Calculated properties

polar orthorhombic (Pca21) ZrO2 with Sc on 6.25% of the cation sites and compensating vacancies on 1.56% of the O sites, clamped to the polar phase's (001) plane at +1% biaxial strain, in its own lowest orientation, one quasi-random Zr30Sc2O63 cell
functional: HSE06 on r2SCAN+rVV10 geometries
remark: not checked against measurements
calculated electronic band gap (counting any defect levels): 5.0 eV

interstitial H in amorphous In-Ga-Zn oxide (In:Ga:Zn = 1:3:2), 168-atom sample no. 8
functional: HSE06 (relaxed in HSE06)
remark: a learned potential made the glass; not checked against measurements; the RPA puts such levels lower in energy
conduction band minimum minus the (+1/-1) transition level from the lowest formation energy over sites in each charge state (only the hydride included for -1): -0.52 eV
energy separation EC − ET for the +1/-1 transition between the lowest-energy sites of the two charge states: 0.01 eV

clean tungsten (110) surface, dimethylbis(methylcyclopentadienyl)hafnium adsorbed on a full inhibitor layer of aniline (bound by aniline → C6H6N* + ½ H2; 2.0 per nm²), less one molecule per cell,, 1.48 nm² supercell
functional: optB88-vdW//r2SCAN+rVV10
remark: not checked against measurements
molecular adsorption energy (negative if bound): -0.70 eV

aqueous conversion of [Ca(SO4)(H2O)5] (distorted pentagonal bipyramidal, singlet, ligand bound by 2 sulfuryl O) to [Ca(SO4)(H2O)7] (square antiprismatic, singlet, ligand bound by 1 sulfuryl O), balanced by liquid water; ligand, in any protonation state: sulfate
functional: PBE0-D3(BJ)/SMD//B3LYP-D4 with no outer waters
remark: not checked against measurements
ΔG⦵ at 25 °C: 14.5 kJ/mol